First-principles data

Within r²SCAN, TlAlTe2 (space group I-4m2) is found to have a mass density of 6.20 g/cm3, an energy above the convex hull of competing phases of 72 meV per atom and an energy of cohesion of 3.05 eV/atom. Within r2SCAN+U+rVV10, RbCrCl3 (space group Pm-3m) is found to have a maximum local moment m_max of 3.56 μ_B, a magnetic polarization J of 0.38 T, a magnitude of the spin polarisation P at the Fermi energy of 100 % and a min(E_non-FM) − E_FM of 94 meV per magnetic atom. LaSeBr (space group P-62m) was studied in PBE, where its net spin moment equals 0.00 μB per atom. Lu7P3S6 (space group P-31m) was studied in r²SCAN, where its E_f equals -2.11 eV/atom. Within PBE, Fe2W2O9 (space group I4/m) is found to have an E_f of -1.79 eV/atom. Within r²SCAN, VRe5B3 (space group C222) is found to have a mass density of 16.58 g/cm3, an energy above the convex hull of competing phases of 27 meV per atom, an energy of cohesion of 7.14 eV/atom and an electronic density of states at the Fermi level N(E_F) of 0.43 per eV per atom. Within r2SCAN+rVV10, CaNi3O6 (space group Cmcm) is found to have an E_f of -1.55 eV/atom. LiCdVO4 (space group Cmcm) was studied in r²SCAN, where its theoretical smallest direct gap equals 3.31 eV.